First-principles data

Compound & Symmetry & Case & Functional & Remark & Vertical optical emission energy, defect to valence band, charge -1 before capture [eV] \\
\hline
monoclinic hafnium dioxide & P21/c, #14 & point defect Ru_i, spin state with total moment 0 μB for defect charge 0 and 1 μB for defect charge -1, metastable form of the defect at charge -1 & HSE06 hybrid DFT & one charge is never the lowest (negative U); the host also self-traps holes; such energies were too low in their lab check & 4.87 \\